Simulation summary

compound  functional  Hirshfeld partial charge on the Re atom of the first product [e]  newly formed C–F bond distance in product 2 [Å]  MBO of the newly formed C–F bond in product 2  Hirshfeld charge on C in the second product [e]
ReF$_5$ + CH$_3$F abstraction channel of the gas-phase ReF$_6$ + CH$_3$ reaction  ωB97X-D3(BJ)  0.89  1.39  0.86  -0.01